Compound  Case  Theory  Remark  Smallest bonded Co–Co distance [Å]  Largest bond length d(Co–Co) [Å]  Interatomic distance of the Co-C bond (substrate to adsorbate) [Å]  Interatomic distance of the Co-N bond (substrate to adsorbate) [Å]
clean Co(0001)  surface Co atom (bonded to 9 Co, and to C and N of the adsorbate; level with the adsorbate-free surface's top heavy atom) beside the adsorbed product of the step aniline → NHPh* + H* (aniline dissociates at a bond to H), adsorbed at an areal density of 1.19/nm²  r2SCAN+rVV10  the product may have lower forms  2.39  2.55  1.98  2.23